DFT results

Compound & Space group & Functional & Remark & Lowest optical phonon at the zone centre (negative if imaginary) [cm⁻¹] \\
\hline
cubic perovskite KBiO$_3$ & Pm$\bar{3}$m, No. 221 & DFT (PBEsol) & doubtful & 104.3 \\